{"compound": "one W adatom at the A step of Al(111), the step with a square microfacet", "method": "RPBE", "remark": "the same calculation in r2SCAN+rVV10 missed its lab check on metal adatoms; the adatom is metastable, as it's lower once it enters or rearranges the surface", "step-foot adsorption energy, E_ads = E(slab+atom) − E(slab) − E(atom) [eV]": -5.294}
{"compound": "gaseous AlH", "system": "name: aluminium monohydride", "method": "ωB97M-V without VV10//ωB97X-D3(BJ)", "permanent dipole moment [D]": 0.39}
{"compound": "dissociative electron capture by gaseous CCl₃Br to give CCl₂Br⁻ and atomic chlorine", "method": "CCSD(T)//ωB97X-D3(BJ)", "remark": "not checked against measurements", "minimum energy thermochemically required for the reaction at 0 K [eV]": 0.71}
{"compound": "amorphous InGaZnO4", "system": "Zn atom (with a share of the trapped electrons; neighbours O at 1.96, 2.02 and 2.05 Å; nearest metal Ga at 2.34 Å; 2.4 Å from the defect) at interstitial H (charge -1; as a hydroxyl; nearest metals Zn at 2.4 Å, Zn at 2.5 Å, Zn at 2.6 Å, In at 2.6 Å and Ga at 2.8 Å)", "method": "r2SCAN meta-GGA", "remark": "such values missed their lab check; a learned potential made the glass; it may ionize in a larger cell; metals trap two of the electrons, and in HSE06 such forms are almost never as stable as charge +1", "⁶⁷Zn NMR quadrupolar coupling parameter C_Q [MHz]": -16.9, "EFG asymmetry parameter η": 0.24}
{"compound": "amorphous Al2O3 with 7.2 F per nm²", "system": "reaction Al(acac)2* + F* + Hacac(g) → Al(acac)3* + HF(g) at a top Al atom (originally bonded to 2 O and 2 F), 1.11 nm² cell", "method": "ωB97M-V//r2SCAN+rVV10", "remark": "not checked against measurements; a state may be metastable; crowded by its periodic images; one patch of a glass that a learned potential made; the surface is metastable, as it has a lower form", "reaction energy for uptake of the ligand [eV]": 0.44}
{"compound": "a-InGaO (In:Ga = 1:2)", "system": "O atom (bonded to 2 In and 1 Ga; 3.79 Å from the defect) at interstitial H (charge -1; as H on metal; nearest metals In at 1.8 Å, In at 2.0 Å, Ga at 2.8 Å, In at 3.0 Å and In at 3.6 Å)", "method": "LAK on r2SCAN geometries", "remark": "such values missed their lab check; a learned potential made the glass; usually not the lowest form at this charge; includes a lasting rearrangement of the glass", "oxygen-17 quadrupolar coupling C_Q [MHz]": 4.79}
{"compound": "gaseous AgCl(CNMe)⁺", "system": "doublet, cation of: chloro(methyl isocyanide)silver", "method": "ωB97X-D3(BJ)", "Ag Hirshfeld charge [e]": 0.48, "Cl Hirshfeld charge [e]": 0.21, "Hirshfeld charge on the methyl isocyanide ligand [e]": 0.31, "Ag Hirshfeld spin population": 0.08, "Cl Hirshfeld spin population": 0.91, "Hirshfeld spin population on the methyl isocyanide ligand": 0.00}
{"compound": "decomposition of surface-bound SiIN(CH₃)₂ to surface-bound N(CH₃)₂ and SiI on silicon-terminated NbSi₂(101̄2)", "method": "harmonic transition-state theory on RPBE//rev-vdW-DF2", "log10(k1/s⁻¹), forward step, T = 200 °C": 10.3, "log10(k1/s⁻¹), forward step, T = 300 °C": 10.9, "log10(k1/s⁻¹), forward step, T = 400 °C": 11.3}
{"compound": "Al-terminated CsCl-type NiAl(100) with 7.6 F atoms per nm², deposited at random and annealed", "system": "mean of 2 samples, 131 Å² surface cell", "method": "r2SCAN + Boltzmann transport", "remark": "this method missed its lab check on pure metals", "drift-momentum loss fraction 1 − p on electron scattering (specular = 0)": 0.538, "thickness-normalized surface resistivity contribution, Δρ·t per surface, thick film [μΩ cm nm]": 6.12}
{"compound": "NH3 adsorbed on β-Si3N4(0001) with 6.0 Si-H and 6.0 NH per nm²", "system": "coverage 0.67 per nm², intact", "method": "ωB97M-V//r2SCAN+rVV10", "remark": "not checked against measurements", "adsorption energy, defined as E(adsorbate/surface) − E(surface) − E(free adsorbate) [eV]": -0.36}
{"compound": "gas-phase reaction ScCl3(PMe3) → ScCl3 + PMe3", "method": "a collision-limit estimate on r2SCAN-D4//PBE0-D3(BJ)", "remark": "not checked against measurements", "log10 of the upper-bound first-order rate constant (s⁻¹) in the high-pressure limit at 200 °C": 1.3, "log10 of the upper-bound first-order rate constant (s⁻¹) in the high-pressure limit at 300 °C": 4.3, "log10 of the upper-bound first-order rate constant (s⁻¹) in the high-pressure limit at 400 °C": 6.4}
{"compound": "gas-phase dissociation SiF3(acac) → SiF2(acac) + F", "system": "acac: acetylacetonato", "method": "r2SCAN-D4//ωB97X-D3(BJ)", "remark": "not checked against measurements", "bond cleavage energy at 0 K [eV]": 4.99}
{"compound": "wurtzite BeO", "space_group": "P63mc", "system": "In on Be's site, charge +1, no free-carrier scattering, 1e20 defects/cm³", "method": "r2SCAN + T-matrix and Boltzmann transport", "remark": "this method missed its lab check on dopants that give free carriers", "mean phonon-defect scattering rate τ⁻¹ at 3 THz from the mass perturbation VM alone [ns⁻¹]": 21, "mean phonon-defect scattering rate τ⁻¹ at 4 THz from the mass perturbation VM alone [ns⁻¹]": 310, "mean phonon-defect scattering rate τ⁻¹ at 6 THz from the mass perturbation VM alone [ns⁻¹]": 140, "mean phonon-defect scattering rate τ⁻¹ at 8 THz from the mass perturbation VM alone [ns⁻¹]": 58, "mean phonon-defect scattering rate τ⁻¹ at 12 THz from the mass perturbation VM alone [ns⁻¹]": 48, "mean phonon-defect scattering rate τ⁻¹ at 16 THz from the mass perturbation VM alone [ns⁻¹]": 59}
{"compound": "the reaction CHCHCHCHCHCHCCH* + O* → CHCHCHCHCHCHCC* + OH* on Cu(111)", "method": "harmonic transition-state theory on rev-vdW-DF2", "remark": "this method missed its lab check on barriers; close to its periodic image, so may depend on the cell's size", "log10 of the forward rate constant in site⁻¹ s⁻¹ at 200 °C and unit coverages": 7.0, "log10 of the forward rate constant in site⁻¹ s⁻¹ at 300 °C and unit coverages": 8.1, "log10 of the forward rate constant in site⁻¹ s⁻¹ at 400 °C and unit coverages": 9.0, "log10(k_rev/s⁻¹) at 300 °C, per site at unit coverages": 5.3}
{"compound": "free pair of neutral helium and cobalt atoms", "system": "lowest electronic state found, spin-unrestricted", "method": "scalar-relativistic ωB97M-V", "remark": "unlike r2SCAN's", "excess of α over β electrons at an interatomic distance of 1.4 Å": 1}
{"compound": "intermediate minimum on the potential energy surface for the gas-phase ligand exchange SnCl₂ + Al(CH₃)₃ → Sn(CH₃)Cl + Al(CH₃)₂Cl", "system": "singlet, with both the old and the new bonds", "method": "ωB97X-D3(BJ)", "d(Sn–Cl) for the bond broken by the reaction [Å]": 2.57, "Mayer bond order for the tin–chlorine bond that undergoes cleavage in the reaction": 0.53, "d(Al–C) for the bond broken by the reaction [Å]": 2.15, "Mayer bond order for the aluminum–carbon bond that undergoes cleavage in the reaction": 0.57, "separation of the tin and carbon atoms between which the reaction forms a bond [Å]": 2.42, "Sn–C Mayer BO (bond made in the reaction)": 0.56}
{"compound": "isolated Ga atom on substrate-free 1T-HfS₂ single layer with a cross-layer S vacancy pair on nearest-neighbour top and bottom sites", "system": "at the transition state for passing through", "method": "r2SCAN+rVV10", "atom–sheet distance, measured from the sheet's mid-plane [Å]": 0.00, "atoms-in-molecules (AIM) charge on Ga [e]": -0.67, "nearest-neighbor Ga–Hf distance [Å]": 2.53, "E_def of the sheet [eV]": 1.80}
{"compound": "amorphous In-Ga-Zn oxide (In:Ga:Zn = 2:3:1)", "system": "O atom (neighbours Ga at 1.88 Å (which has 4 O), In at 2.08 Å (6 O), In at 2.16 Å (5 O); 3.24 Å from the defect) at an O vacancy holding two H (charge +1; as H2; the missing O was bonded to 1 In, 2 Ga and 1 Zn; nearest metals Ga at 2.1 Å, Ga at 2.3 Å, In at 2.4 Å, Zn at 2.8 Å and Ga at 3.4 Å)", "method": "HSE06 on r2SCAN geometries", "remark": "not checked against measurements; a learned potential made the glass; this form is never the stable one in HSE06", "¹⁷O a_iso [MHz]": -106, "principal value of A(¹⁷O) with the smallest magnitude [MHz]": -97.0, "oxygen-17 principal hyperfine parameter A of intermediate magnitude [MHz]": -98.0, "principal value of A(¹⁷O) with the largest magnitude [MHz]": -124}
{"compound": "wurtzite GaN", "space_group": "#186", "system": "Mn–vacancy defect pair (MnGa–VGa), net spin 1 μB at charge +2 and 2 μB at charge +1", "method": "HISS", "remark": "the spin is unsure; may be a broken-symmetry spin state; from an extrapolated curve; such barriers missed their lab check, and real ones can be far lower", "classical barrier to electron trapping by the defect in charge state +2, from configuration-coordinate curves [eV]": 1.75}
{"compound": "amorphous In₂O₃", "system": "In atom (bonded to 6 O; 3.62 Å from the defect) at an O vacancy holding one H (charge +1; as H on metal; the missing O was bonded to 3 In; nearest metals In at 1.6 Å, In at 2.2 Å, In at 2.4 Å, In at 3.1 Å and In at 3.8 Å)", "method": "HSE06 on r2SCAN geometries", "remark": "such values missed their lab check, which had only other elements; a learned potential made the glass; includes a lasting rearrangement of the glass", "¹¹⁵In quadrupolar coupling constant C_Q [MHz]": 212}
{"compound": "dissociative electron capture by gaseous WOS₂ to give WS₂⁻ and atomic oxygen", "method": "PBE0-D3(BJ)//ωB97X-D3(BJ)", "remark": "not checked against measurements", "minimum energy thermochemically required for the reaction at 0 K [eV]": 3.84}
{"compound": "Co on free-standing pristine 1L h-BN under +4% biaxial strain (tensile)", "method": "RPBE on r2SCAN+rVV10 geometries", "remark": "not checked against measurements; assumes that the spin changes freely", "penetration barrier through the sheet from the landing site [eV]": 3.87}
{"compound": "aqueous SiF₃-OSi(OSiH₃)₃ + F⁻ reaction (Si–O cleavage, SiO₂ cluster model)", "system": "3 further explicit waters, etchant at 1 mol/L, associative path", "method": "ωB97M-V/SMD//B3LYP-D4", "remark": "this method missed its lab check", "gas-phase electronic term ΔE‡_gas of the Gibbs energy of activation at 25 °C [kJ/mol]": 97.3, "implicit-solvent correction to the activation free energy at 25 °C [kJ/mol]": -49.5, "ZPE correction to the activation free energy at 25 °C [kJ/mol]": -10.2, "thermal contribution to the activation enthalpy (excluding zero-point energy) at 25 °C [kJ/mol]": -4.3, "entropic contribution (−TΔS‡) to the Gibbs free energy of activation at 25 °C [kJ/mol]": 6.7}
{"compound": "the reaction Si2H6* → 2 SiH3* on Si-terminated MnP-type RhSi(011) (axes b < a < c)", "method": "r2SCAN+rVV10//rev-vdW-DF2", "remark": "not checked against measurements", "reaction energy at infinite separation of the adsorbed species [eV]": -1.59}